Computed values

a-InGaZnO4 (cooling rate 270 K/ps), O atom (bonded to 1 In, 1 Ga and 1 Zn; to 1 In, 2 Ga and 1 Zn without the defect; 1.43 Å from the defect) at an O vacancy (charge +2; the missing O was bonded to 1 In and 2 Ga; nearest metals Ga at 2.1 Å, In at 2.2 Å, Ga at 2.4 Å, Zn at 3.0 Å and Ga at 3.0 Å) / r2SCAN meta-GGA (remark: not checked against measurements; a learned potential made the glass; includes a lasting rearrangement of the glass; without the cell's charged background, about 0.2 eV higher per unit of positive charge; with the core hole its sign may differ) / initial-state O 1s binding-energy shift (relative to its element's mean in the defect-free film): -0.12 eV / initial-state O 1s binding-energy shift (relative to the same atom without the defect): -0.19 eV